DFT results

A-type La2O3, substitutional Bi impurity at the La site (Bi(La)), net spin 0 μB at charge +2 and 1 μB at charge +1 by r²SCAN (remark: one charge is never the lowest (negative U); such energies were too low in their lab check) -> vertical emission energy for radiative electron capture at charge state +2 1.77 eV
zircon-type ZrSiO4, Y–F complex (Y(Zr)–F(O)), charge +1, spin 1/2, about C1 symmetry, nucleus: Zr with 8 O at 2.07 to 2.31 Å, 2.2 Å from the atom with the most spin by HSE (remark: the isotropic part lacks core polarization) -> ⁹¹Zr dipolar hyperfine term T (A∥ = a_iso + 2T) 0.62 MHz
wurtzite ZnO (P63mc, No. 186), substitutional Rh impurity at the Zn site (Rh(Zn)), charge +2, spin 1/2, about Cs symmetry, nucleus: Zn with 4 O at 1.92 to 2.09 Å, 3.0 Å from the atom with the most spin, mean of 2 alike by DD-PBE0 on HSE06 geometries (remark: the isotropic part lacks core polarization) -> ⁶⁷Zn isotropic hyperfine interaction A_iso -2.04 MHz, ⁶⁷Zn anisotropic hyperfine constant b (A∥ = a + 2b) 0.14 MHz
bare, unpassivated (0001) surface of the α polymorph of Al2O3, intact adsorbed Ta(NMe2)5, coverage 0.73 per nm² by r²SCAN on r²SCAN+rVV10 geometries (remark: partly dissociated, with a bond stretched by over 18%; at best metastable, as a reacted form is lower) -> ΔE_vac (adsorbate-covered minus adsorbate-free surface) -1.19 eV
monolayer SnSe2 on a polar monolayer of α-In2Se3-type In2S3, 1×1 on 1×1 cells, the polar layer strained to fit, the polar layer's dipole away from SnSe2, which lies on its sixfold side by rev-vdW-DF2 (remark: not checked against measurements; sensitive to the choice of valence shells) -> layer-layer binding energy 17.69 meV/Å^2, d_int (distance between the layers' facing atomic planes) 2.900 Å
diamond cubic Si (Fd-3m), B on Si's site next to interstitial Si, net spin 0 μB at charge +1 and 1 μB at charge 0 by DD-r²SCAN + one-dimensional multiphonon theory with HSE06 coupling (remark: one charge is never the lowest (negative U); the carrier changes its orbital on the way; from an extrapolated curve; other routes probably dominate; such values missed their lab check badly, and real capture can be far faster) -> direct MPE electron capture cross section at 300 K (initial charge +1) 4e-15 cm²
amorphous mixed oxide of indium, gallium and zinc in the atomic proportions 2:1:1, O atom (neighbours Ga at 1.85 Å (which has 4 O), Zn at 1.99 Å (4 O), In at 2.07 Å (4 O); 2.1 Å from the defect) at an O vacancy (charge +2; the missing O was bonded to 2 In and 1 Zn; nearest metals In at 2.5 Å, In at 2.5 Å, Zn at 2.6 Å, Ga at 2.7 Å and Ga at 3.4 Å), 1 eV broadening, energy scale calibrated to ZnO's measured peak by r²SCAN with a full core hole (remark: such values missed their lab check; a learned potential made the glass) -> onset energy of the oxygen K-edge NEXAFS spectrum at the 0.25 Mb level 531.91 eV, center of mass of the O K-edge XAS spectrum between 528 and 548 eV 538.72 eV, oxygen K-edge absorption peak energy (1st of 3 peaks) 533.8 eV, O K-edge absorption peak energy (2nd of 3 peaks) 542.6 eV, energy of the 3rd of 3 absorption maxima at the oxygen K edge 545.8 eV
freestanding ZrO2 membrane with (100) faces and 6 cation layers, derived from the polar oIII polymorph (Pca2_1), polar axis c, 1×2 cell, bare, doped with 1 Ca for Zr and 1 O vacancy per 51 Å² cell, dopants in the second cation layer by PBEsol on r²SCAN+rVV10 geometries (remark: not checked against measurements) -> solution energy per Ca, taking up rock-salt CaO and giving off monoclinic ZrO2 0.411 eV per Ca, dopant-induced shift in the vacuum-level step ΔE_vac (dopant side minus far side) 0.48 eV
InGaZnO4 (amorphous, quench rate = 3 K/ps), O atom (bonded to 2 In and 1 Ga; to 3 In and 1 Ga without the defect; 3.73 Å from the defect) at interstitial H (charge -1; as a hydroxyl; nearest metals Zn at 2.5 Å, In at 2.5 Å, Zn at 2.5 Å, In at 2.6 Å and Zn at 2.6 Å) by r²SCAN (remark: not checked against measurements; a learned potential made the glass; it may ionize in a larger cell; metals trap two of the electrons, and in HSE06 such forms are almost never as stable as charge +1; includes a lasting rearrangement of the glass; without the cell's charged background, about 0.2 eV higher per unit of positive charge; with the core hole its sign may differ) -> O 1s binding energy shift in the initial-state approximation, relative to the O mean in the pristine film -0.61 eV, initial-state O 1s core-level binding energy shift relative to the same atom in the defect-free structure -0.67 eV
zinc-blende GaP (F-43m), Pt on Ga's site, in its lowest form at each charge by HSE (remark: the spin is unsure; it may have changed its form; not checked against measurements) -> change in defect formation energy at +1% strain under uniaxial stress along [110] for charge state +1, most favorable orientation, Fermi level at the VBM -63 meV
Al7BN8 (Cm, No. 8), substitutional K impurity at the B site (K(B)), an ordered alloy by r²SCAN (remark: this charge state isn't settled) -> nearest-neighbour distance dNN of K (neighbour: N), charge +4 2.41 Å, magnitude of the K displacement from its lattice site for defect charge +4 1.06 Å, nearest-neighbour distance dNN of K (neighbour: N), charge -1 2.35 Å, magnitude of the K displacement from its lattice site for defect charge -1 0.15 Å, nearest-neighbour distance dNN of K (neighbour: N), charge -2 2.43 Å, magnitude of the K displacement from its lattice site for defect charge -2 0.14 Å
(111)-oriented TiN with one NH on every N site of the next growth layer, N atom (in C6H18N3Ti; bonded to 2 H and Ti) of the adsorbed product of the step N-Ti(NEtMe)3* + NH3 → N-Ti(NH2)(NEtMe)2* + HNEtMe (earlier: Ti(NEtMe)4 binds at N-H and loses NEtMe as HNEtMe), coverage 1.08 per nm² by PBEsol ΔSCF on r²SCAN+rVV10 geometries (remark: not checked against measurements; an idealized termination; the product may have lower forms; the hole is probably overscreened in this small cell) -> XPS chemical shift of N 1s vs. N bonded to 3 H in NH3(g) (adsorbate-free surface work function added) -5.30 eV
monoclinic HfO2, N–Sn complex (N(i)–Sn(Hf)), charge 0, spin 1/2, about C1 symmetry, nucleus: O with 4 Hf at 2.13 to 2.28 Å, 3.59 Å from the atom with the most spin by r²SCAN on HSE06 geometries (remark: in a test radical the isotropic part was over 25% off the all-electron value) -> ¹⁷O A_iso -5.04 MHz, ¹⁷O dipolar hyperfine coupling T (A∥ = a_iso + 2T) -1.62 MHz
hydrolysis of the Si–F bond in Si(SiH3)3–F (a cluster model of halogen-etched silicon) in aqueous solution, no further explicit waters, etchant at 1 mol/L, direct path with no adduct by ωB97M-V/SMD//B3LYP-D4 (remark: this method missed its lab check; the change with temperature is unreliable) -> Gibbs energy of activation at 80 °C taken as the largest increase from the reactants or any preceding minimum 132.3 kJ mol⁻¹, log₁₀(k_TST/s⁻¹) per bond (pure H₂O, 80 °C) -6.7, Gibbs energy of activation at 160 °C taken as the largest increase from the reactants or any preceding minimum 140.1 kJ mol⁻¹, log₁₀(k_TST/s⁻¹) per bond (pure H₂O, 160 °C) -3.9
cleavage of the boron–nitrogen bond of B(NH2)(OH)-NHB(NH2)2, a cluster model of BN, by water in aqueous solution, 3 further explicit waters, in pure water, associative path by ωB97M-V/C-PCM//B3LYP-D4 (remark: this method missed its lab check) -> G_rel of the 4th intermediate (adduct, 25 °C, separated reactants as reference) 37.6 kJ mol⁻¹, relative free energy ΔG of the B–N bond-breaking transition state TS5 at 25 °C (separated reactants taken as zero) 51.4 kJ mol⁻¹, Gibbs free energy of the product complex relative to the separated reactants at 25 °C -2.2 kJ mol⁻¹
amorphous In-Ga-Zn oxide (In:Ga:Zn = 1:3:2), O atom (bonded to 2 Ga and 1 Zn at 1.82 to 1.97 Å), defect-free, quenched sample 6 by r²SCAN with semicore states (remark: such values missed their lab check; a learned potential made the glass) -> ¹⁷O quadrupolar coupling constant C_Q 5.70 MHz